Calculated properties

| Compound | Space group | Case | Theory | Remark | Result |
|---|---|---|---|---|---|
| bismuth-IV | - | -0.75% biaxial strain in the (010) plane | HSEsol+SOC | - | density of states within about 0.2 eV of the Fermi energy 0.472 states/eV per atom |
| SnGeIn4Se8 | R3m | - | MACE-MPA-0 (machine-learned potential) | - | lowest Γ-point phonon frequency excluding acoustic modes (imaginary reported as negative) 20.62 cm⁻¹ |
| La4RhLi3 | Pmm2 | - | GGA-PBEsol | - | incompressibility 24 GPa |
| Pt4VS3Se7 | P3m1 | - | LDA | doubtful: it includes the strain energy of another functional's geometry | ΔHf -0.5 eV per atom |
| AgAlS2 (silver aluminum sulfide) | Pna2_1 | - | r²SCAN+SOC | doubtful | hole eff. mass (directional harmonic avg.) 1.097 m₀ |
| CoCu | Pmma | - | r²SCAN | without LO-TO splitting | top zone-centre optical mode 283 cm⁻¹ |
| AuPd4In | Cmmm | - | PET-OMat-S (machine-learned potential) | - | polycrystalline shear modulus in the Voigt-Reuss-Hill approximation 41.53 GPa; modulus of elasticity (Hill average) 113.7 GPa; Hill-averaged Poisson ratio 0.369; isotropic aggregate VP 4.019 km s⁻¹; transverse elastic wave velocity in the polycrystal 1.833 km s⁻¹; Debye temperature ΘD from the average sound velocity 241.6 K |
| In2Al3AuSe8 | P-4 | on the lattice of AgAl3In2Se8 | mBJ | - | strong-absorption edge at α = 10 × 10⁴ cm⁻¹ 2.965 eV; 589 nm reflectivity 20.80 %; index of refraction n for 589 nm light 2.666; optical constant k at λ = 589 nm 0.159; index of refraction n for 193 nm light 2.523; optical constant k at λ = 193 nm 1.692 |